crystal, space group, method, volume [Å³ per atom]
Pb4SiS6, "Cc, monoclinic", r2SCAN+rVV10, 26.4